DFT results

| compound | space group | system | method | remark | result |
|---|---|---|---|---|---|
| Hf5Ti2C7 | R3m | - | hybrid DFT (HSE06) | - | frequency of the lowest Γ-point optical mode (negative values denote imaginary frequencies) 43.08 cm⁻¹ |
| Al3CoNb3Si2 | P-62m | - | WC | - | E_f -0.5 eV/atom |
| Ta2P3 | P-6m2 | fixed Mo2P3 cell | WC | - | density of states N(E) averaged over approximately EF ± 0.2 eV 0.604 states/eV per atom |
| YAu4 | I4/mmm | - | DFT-PBEsol | - | frequency of the lowest Γ-point optical mode (negative values denote imaginary frequencies) -34.71 cm⁻¹ |
| CoNi | Pm-3m | - | AM05 | without LO-TO splitting | highest optical phonon frequency at Γ 251 cm⁻¹ |
| lithia | P42/mnm | biaxial ε∥ = -1.2%, (110) plane | DFT (r2SCAN) | - | out-of-plane strain ε⊥ for the (110) orientation 0.309 % |
| ordered Ca0.25Sr0.75S | P4/mmm | - | rSCAN | - | calculated lowest direct band-gap energy E_dir 2.840 eV |
| GaIn5AsPSb4 | Cm | - | HISS+SOC | - | mean atomic volume 30 Å^3/atom |